Calculated properties

compound  symmetry  system  functional  result
La2MoO6  I41/acd  H interstitial (H_i), at the chemical potential limit most favorable to the defect  r2SCAN with HSE06 band edges  defect formation energy with EF halfway between the VBM and CBM 0.50 eV
Co2O(PO4)  I41/amd  -  DFT-r2SCAN  minimum P–O interatomic distance 1.53 Å; minimum Co–O interatomic distance 2.01 Å
Ti2Pt2GaSb  I-42d  (101) face, terminated by a half-occupied layer of Pt over TiSb, Pt and TiGa, from the bulk band edges  DFT-r2SCAN  E_vac − E_CBM 3.66 eV
GdB12  Fm-3m  (111) face, terminated by 6 B over 3 B and, on the other side, terminated by 3 B over Gd  DFT-r2SCAN  mean specific surface energy 3.04 J/m²; azimuthally averaged mean surface stress (tensile > 0) 0.7 N/m